DFT results

With PET-OMat-S (machine-learned potential), we obtain for ordered Zr0.5Ti0.5GeSi (F222, orthorhombic) (under biaxial strain of +1.5% in the (001) plane) an elastic strain energy of 5.049 meV per atom and a half-trace of the in-plane stress tensor (compression negative) of 3.209 GPa.
With PET-MAD-S 1.6 (machine-learned potential), we obtain for TaNbO5 (Pmn21, orthorhombic) (under biaxial strain of +1.6% in the (001) plane) an elastic strain energy of 5.144 meV per atom and a half-trace of the in-plane stress tensor (compression negative) of 3.522 GPa.
With DFT (r2SCAN), we obtain for CuBiOTe (P4/nmm, tetragonal) (under biaxial strain of -1% in the (100) plane) an elastic strain energy of 1.808 meV per atom and a half-trace of the in-plane stress tensor (compression negative) of -1.381 GPa.
With PET-OMat-S (machine-learned potential), we obtain for delafossite silver nickelate (R-3m, rhombohedral) (-1.6% axial strain in the [11-20] direction) an elastic strain energy of 0.731 meV per atom and a uniaxial stress σ (positive in tension) of -1.155 GPa.
With DFT (PBE), we obtain for rutile TiO2 (P42/mnm) (-1.5% biaxial strain in the (001) plane) an elastic strain energy of 5.197 meV per atom and a half-trace of the in-plane stress tensor (compression negative) of -5.446 GPa.
Calculations on LaFe2AsN (Cmcm, orthorhombic) (under biaxial strain of +1% in the (100) plane) with MACE-MPA-0 (machine-learned potential) yield an elastic strain energy of 1.119 meV per atom and a half-trace of the in-plane stress tensor (compression negative) of 1.160 GPa.
With MACE-MPA-0 (machine-learned potential), we obtain for YScTa2O8 (C2, monoclinic) (under biaxial strain of +1.5% in the (001) plane) an elastic strain energy of 3.392 meV per atom and a half-trace of the in-plane stress tensor (compression negative) of 2.897 GPa.
Calculations on ordered In0.75Ga0.25Se (I-42m, tetragonal) (-0.75% axial strain in the [001] direction) with DFT (r2SCAN) yield an elastic strain energy of 0.349 meV per atom and a uniaxial stress σ (positive in tension) of -0.528 GPa.
Calculations on Zn2In2O5 (P63/mmc) (+2% biaxial strain in the (0001) plane) with MACE-MPA-0 (machine-learned potential) yield an elastic strain energy of 8.786 meV per atom and a half-trace of the in-plane stress tensor (compression negative) of 4.983 GPa.
Calculations on ordered PbS0.5Te0.5 (Pmm2, orthorhombic) (under biaxial strain of +1.5% in the (100) plane) with DFT (PBEsol) yield an elastic strain energy of 3.155 meV per atom and a half-trace of the in-plane stress tensor (compression negative) of 1.069 GPa.
Calculations on Mg3InGaO6 (R3m, rhombohedral) (-1.5% axial strain in the [0001] direction) with MACE-MPA-0 (machine-learned potential) yield an elastic strain energy of 1.375 meV per atom and a uniaxial stress σ (positive in tension) of -2.371 GPa.
Calculations on a sheet of Mg2H2O3 (in-plane strain: +0.75%, biaxial) with DFT (PBE) yield an elastic strain energy of 0.704 meV per atom and a mean in-plane 2D stress (positive = tensile) of 1.314 N/m.
Calculations on MgCuP (Pnma, orthorhombic) (sheared by +4.5% between the [100] and [001] axes) with DFT (r2SCAN) yield an elastic strain energy of 5.602 meV per atom and a shear stress of 2.714 GPa.
With r²SCAN+D3(BJ), we obtain for hexagonal indium nitride (sheared by +2.25% between the [11-20] and [0001] axes) an elastic strain energy of 1.232 meV per atom and a shear stress of 1.134 GPa.
Calculations on SrPbHf2O6 (Amm2, orthorhombic) (-2.4% axial strain in the [010] direction) with DFT (PBEsol) yield an elastic strain energy of 6.398 meV per atom and a uniaxial stress σ (positive in tension) of -6.018 GPa.
With Stillinger-Weber (force field), we obtain for ordered ZnS0.5Se0.5 (P-4m2, tetragonal) (under biaxial strain of -1.6% in the (001) plane) an elastic strain energy of 3.579 meV per atom and a half-trace of the in-plane stress tensor (compression negative) of -1.703 GPa.